Computed values

| Formula | Symmetry | System | Method | Remark | Result | experiment |
|---|---|---|---|---|---|---|
| Sr2YCu3O6 | - | slab model of the (101) surface, ~11 Å thick, indexed on the ordered crystal's axes, outermost Cu replaced by Ag | GGA-PBEsol | doubtful | electronic density of states near the Fermi level (within about 0.2 eV) 0.326 states/eV per atom | - |
| tetragonal TiCoAgAl | P4mm | - | HSE | - | electronic density of states near the Fermi level (within about 0.2 eV) 0.639 states/eV per atom; average band velocity magnitude at EF 3.172 10⁵ m/s | - |
| monoclinic Pd5Se | C2/m | (010) surface, thickness t = 4.3 Å | r²SCAN | - | electronic density of states near the Fermi level (within about 0.2 eV) 0.851 states/eV per atom | - |
| monoclinic Y3Cu4Zn2 | C2/m | (010) surface, thickness t = 8.5 Å | HSEsol | - | electronic density of states near the Fermi level (within about 0.2 eV) 0.523 states/eV per atom | - |
| hcp erbium | - | - | r²SCAN | - | electronic density of states near the Fermi level (within about 0.2 eV) 5.443 states/eV per atom; average band velocity magnitude at EF 0.585 10⁵ m/s; spin polarisation near the Fermi level -82.01 %; largest single-site spin moment (m_max) 3.212 μ_B | ordered moment = 9 μB (hcp, for Er, neutron diffraction) |
| tetragonal HfZrNb2Si2 | I4mm | (100) surface, thickness t = 7.6 Å | r2SCAN+SOC | - | electronic density of states near the Fermi level (within about 0.2 eV) 1.072 states/eV per atom | - |
| rhombohedral PdNiF2 | R-3m | (11-20) surface, thickness t = 5.7 Å | r²SCAN | - | electronic density of states near the Fermi level (within about 0.2 eV) 0.642 states/eV per atom; spin polarisation near the Fermi level -43.39 %; largest single-site spin moment (m_max) 1.678 μ_B | - |
| trigonal La3BiSe2 | P-3m1 | (10-10) surface, thickness t = 3.8 Å | r2SCAN+D3(BJ)-ATM | doubtful | electronic density of states near the Fermi level (within about 0.2 eV) 0.153 states/eV per atom | - |
| RbMnSe2 | I-4m2 | (100) surface, 5.9 Å film | PBEsol+SOC | doubtful | electronic density of states near the Fermi level (within about 0.2 eV) 0.441 states/eV per atom | - |
| RhPtPd4 | C2/m | (001) surface, 12.6 Å film | r2SCAN+SOC | - | electronic density of states near the Fermi level (within about 0.2 eV) 1.969 states/eV per atom | - |
| tetragonal MoNi2Zn | P4/mmm | (110) surface, thickness t = 5.6 Å | BEEF-vdW | doubtful | electronic density of states near the Fermi level (within about 0.2 eV) 0.920 states/eV per atom | - |
| NiAl2 | I4/mmm | (100) surface, 10.0 Å film | HSE03 | - | electronic density of states near the Fermi level (within about 0.2 eV) 0.466 states/eV per atom | - |
| Hf2TiCrN4 | I-4m2 | (100) surface, 8.8 Å film | HSE03 | - | electronic density of states near the Fermi level (within about 0.2 eV) 0.165 states/eV per atom; spin polarisation near the Fermi level -6.50 %; largest single-site spin moment (m_max) 3.213 μ_B | - |
| tetragonal ZrIr2In | I4/mmm | (100) surface, thickness t = 6.4 Å | r²SCAN | - | electronic density of states near the Fermi level (within about 0.2 eV) 0.790 states/eV per atom | - |
| PtIn2 | Fm-3m | (311) surface, 5.8 Å film | LDA | - | electronic density of states near the Fermi level (within about 0.2 eV) 0.640 states/eV per atom | - |
| tetragonal FeBi2 | I4/mcm | - | r²SCAN | - | electronic density of states near the Fermi level (within about 0.2 eV) 0.638 states/eV per atom; spin polarisation near the Fermi level -49.46 %; largest single-site spin moment (m_max) 2.832 μ_B | - |